{"formula": "Rb2NaLiS2", "sg": "P-4m2", "xc": "DD-PBE0", "computed minimum direct band gap [eV]": 4.642}